Calculated properties

At the r²SCAN+rVV10 level, the (111) facet of cubic Sr2Pt (Fm-3m) shows a specific surface energy of 0.60 J/m2. According to DFT-r2SCAN, the (01-15) surface of Nb5WOs2 (R-3m) has a specific surface energy of 3.09 J/m2. According to DFT-r2SCAN, the (10-11) facet of trigonal RbTl2I3 (P-3m1) (another cut of the same face) has a specific surface energy of 0.22 J/m2. According to DFT-r2SCAN, the (001) facet of orthorhombic TiTa2CO2 (Amm2) has a specific surface energy of 1.71 J/m2. At the r²SCAN+rVV10 level, the (010) facet of orthorhombic Tl2WO4 (P2_12_12_1) shows a specific surface energy of 0.35 J/m2. At the DFT-r2SCAN level, the (10-11) facet of rhombohedral Zn15Hf16OsO48 (R3) (remark: may be polar) shows a specific surface energy of 1.75 J/m2. According to r²SCAN+rVV10, the (031) surface of AgGaP2S6 (P21) (remark: may be polar) has a specific surface energy of 0.38 J/m2. According to r²SCAN+rVV10, the (0001) facet of trigonal GdO (P3m1) has a specific surface energy of 0.55 J/m2. At the DFT-r2SCAN level, the (001) facet of monoclinic Sr6Ru5O18 (P2_1/c) shows a specific surface energy of 0.63 J/m2. At the DFT-r2SCAN level, the (131) facet of monoclinic LiZr2N3 (C2/c) shows a specific surface energy of 1.25 J/m2. According to DFT-r2SCAN, the (111) facet of cubic MgVOsIr (F-43m) has a specific surface energy of 3.02 J/m2. According to DFT-r2SCAN, the (100) facet of tetragonal Ti2Ru4SnSi (P4/mmm) (remark: may be polar) has a specific surface energy of 2.39 J/m2. At the DFT-r2SCAN level, the (011) facet of orthorhombic BaCaSiO4 (P2_12_12_1) shows a specific surface energy of 0.92 J/m2. At the DFT-r2SCAN level, the (201) surface of HfZr2S (P42/n) shows a specific surface energy of 1.58 J/m2. According to DFT-r2SCAN, the (40-41) facet of hexagonal TaW3C4 (P-6m2) has a specific surface energy of 3.42 J/m2. At the r²SCAN+rVV10 level, the (111) surface of Sr2ZnGe2OSe6 (P-421m) shows a specific surface energy of 0.62 J/m2.